Simulation summary

| compound | symmetry | functional | remark | total magnetic moment per atom [μB/atom] |
|---|---|---|---|---|
| CoZnIn2 | P42/mnm, no. 136 | DFT-r2SCAN | - | 0.0 |
| lutetium triiodide (LuI3) | R-3c, no. 167 | DFT-r2SCAN | - | 0.0 |
| CdZnIn4Sn2As8 | C2, no. 5 | rev-vdW-DF2 | - | 0.0 |
| KPo4Te3 | Pm-3m, no. 221 | DFT-PBEsol | - | 0.0 |
| Gd3ScO6 | Cmc21, no. 36 | DFT-r2SCAN | the magnetic order is undecided | 0.0 |
| Cs8AuTl6In5 | R-3c, no. 167 | r²SCAN+rVV10 | the magnetic order is undecided | 0.1 |
| Zn10Si9As14P2Te4 | C2 | r²SCANh | - | 0.0 |
| Bi2SbAsO8 | P21, no. 4 | r²SCAN+rVV10 | - | 0.0 |
| La4Ta4W5O27 | P-3c1 | DFT-r2SCAN | - | 0.0 |
| HgCdAs4 | C2221 | r²SCAN+rVV10 | - | 0.0 |
| SnAs2S2 | R-3m | rev-vdW-DF2 | - | 0.0 |
| Ac2Ge2O7 | P21/c, no. 14 | DFT-r2SCAN | - | 0.0 |
| MgAs4 | P41212, no. 92 | DFT-r2SCAN | - | 0.0 |
| Zr2TiN4 | Pnma | DFT-HSE06 | - | 0.0 |
| CaSn4Te5 | R-3m, no. 166 | r²SCAN+rVV10 | - | 0.0 |
| SrY4Ge3Si2O17 | P21/m, no. 11 | DFT-HSE06 | - | 0.0 |
| Bi8SiF6 | C2/c | DFT-r2SCAN | - | 0.0 |
| Al5C3O | P63mc, no. 186 | DFT-r2SCAN | - | 0.0 |
| dizirconium trioxide (Zr2O3) | Pmc21, no. 26 | DFT-PBEsol | - | 0.0 |
| RhBi3 | Pnma, no. 62 | vdW-DF-cx | - | 0.0 |
| HgCd3As2Br2 | Pmma, no. 51 | r²SCAN+rVV10 | - | 0.0 |
| GeMoO4 | C2/m, no. 12 | DFT-r2SCAN | - | 0.0 |
| LiLuPt2Be8 | R3m, no. 160 | DFT-r2SCAN | - | 0.0 |
| Zr12O23 | P1, no. 1 | DFT-r2SCAN | - | 0.0 |
| YInN2 | R-3m, no. 166 | r²SCAN+rVV10 | - | 0.0 |
| Lu3SbTe2 | P-3m1 | vdW-DF-cx | - | 0.0 |
| TaW4TcS12 | Pmmn, no. 59 | HSE06+D3 | - | 0.0 |
| Mn3GeO8 | Pmmm | DFT-HSE06 | - | 0.2 |
| Sc3TiRu4 | Im-3m, no. 229 | DFT-r2SCAN | - | 0.0 |
| nitrosyl fluoride (NOF) | P212121, no. 19 | r²SCAN+rVV10 | - | 0.0 |
| Sc2GaAl | Fm-3m | r²SCAN+rVV10 | - | 0.0 |
| LiCaYPd2 | Pnma | DFT-PBEsol | - | 0.0 |